Simulation summary

With MS0, we obtain for a (110)-oriented surface of Co1 Ga1 Hf1 Rh1 (space group #216) (8.6 Å slab) (remark: doubtful) a work function Φ of 4.1 eV.
Calculations on the (100) surface of Tc2P3 (space group C2/m) (5.1 Å film) with HSE06 yield a work function Φ of 5.0 eV.
With HSE06, we obtain for the (10-10) surface of Nb2CoAl3 (space group P63/mmc) (13.3 Å film) a work function Φ of 4.0 eV.
Calculations on a (001)-oriented surface of Ag2 Pd3 Sn1 (space group #10) (6.9 Å slab) with PBEsol yield a work function Φ of 4.7 eV.
With r2SCAN+SOC, we obtain for the (10-10) surface of Zr3Rh2PdAl3 (space group P-62m) (18.5 Å film) a work function Φ of 3.9 eV.
Calculations on a (11-20)-oriented surface of N2 Y1 Zr1 (space group #166) (13.2 Å slab) with mBEEF yield a work function Φ of 2.4 eV.
Calculations on a (11-20)-oriented surface of 2H-Au (8.6 Å slab) with HSE06 (remark: doubtful: the k-mesh, or the interpolation on it, may be too coarse) yield a work function Φ of 4.9 eV. As measured, Au (Fm-3m) has a work function of 5.1 eV (approximate).
Calculations on the (100) surface of TiPdNiAu (space group I-4m2) (7.7 Å film) with optB86b-vdW yield a work function Φ of 4.7 eV.
With vdW-DF2, we obtain for the (110) surface of Ba2As (space group Fm-3m) (8.2 Å film) a work function Φ of 1.3 eV.
With LDA, we obtain for a (110)-oriented surface of In1 Pt2 Sc1 (space group #123) (7.3 Å slab) a work function Φ of 4.3 eV.
With r2SCAN, we obtain for a (001)-oriented surface of Pd1 Yb1 Zn1 (space group #62) (7.8 Å slab) a work function Φ of 2.8 eV.
With PBEsol, we obtain for the (110) surface of ZrIrGa2 (space group Cmcm) (7.7 Å film) a work function Φ of 3.5 eV.
Calculations on a (100)-oriented surface of Al3 Ge2 Sc2 (space group #12) (9.6 Å slab) with HSE06 yield a work function Φ of 4.0 eV.
Calculations on a (110)-oriented surface of Al3 Cr2 (space group #213) (9.1 Å slab) with PBEsol yield a work function Φ of 4.3 eV.
With r2SCAN, we obtain for a (11-20)-oriented surface of In2 Mg2 Sr1 Zn2 (space group #166) (4.6 Å slab) a work function Φ of 3.7 eV.
With LDA, we obtain for a 2D slab of Hf3 S4 Se4 V1 (space group #6) (layer number N = 1) a work function Φ of 5.8 eV.